First-principles data

Crystal & Symmetry & Case & Method & Remark & Result \\
\hline
testibiopalladite (PdSbTe) & - & (001)-oriented surface, 6.6 Å film & r²SCAN & doubtful: it includes the strain energy of another functional's geometry & surface energy per unit area 0.48 J/m² \\
CaZrO₃ & Imma & - & PBE+U & - & hole eff. mass (directional harmonic avg.) 1.020 m_0 \\
ZnGeN₂ & P3m1 & Sb_{Ge}, 1 in 9 & r²SCAN & - & calculated energy gap between occupied and unoccupied states 0.000 eV \\
TlPbI₃ & Cmcm & (110)-oriented surface, 17.5 Å film & r²SCAN & - & surface energy per unit area 0.17 J/m² \\